First-principles data

InGaZnO4 (#10), defect pair of W at the In position and a vacant Ga site (W_{In}–Va_{Ga}), Ga and Zn ordered in rows, charge -1, spin 1/2, on the In site with 6 O at a mean 2.19 Å, about C1 symmetry, nucleus: In with 6 O at 2.13 to 2.31 Å, 3.34 Å from the atom with the most spin
functional: DD-PBE0 on HSE06 geometries
remark: sensitive to the k-mesh
quadrupolar coupling constant C_Q of ¹¹⁵In: 249 MHz
Voronoi atomic spin population ρ: 0.015 electrons

bixbyite In2O3 (#206), defect pair of C at the O position and Ga at the In position (C_{O}–Ga_{In}), charge +3, spin 1/2, on the In site with 6 O at a mean 2.19 Å, about C1 symmetry, nucleus: In with 5 O at 2.09 to 2.20 Å, with the most spin
functional: r²SCAN on HSE06 geometries
remark: probably depends on the cell's size
quadrupolar coupling constant C_Q of ¹¹⁵In: 189 MHz
Voronoi atomic spin population ρ: 0.071 electrons